Simulation summary

ZnO, doped with 10^15 cm⁻³ Li and 10^16 cm⁻³ Si, grown at 800 °C with anion share 1 by r²SCAN -> Fermi level at 300 K 0.392 eV, acceptor transition level relative to the VBM 0.234 eV, decimal logarithm of the solubility in atoms per cubic centimetre 17.93, supersaturation Δμ 0.782 eV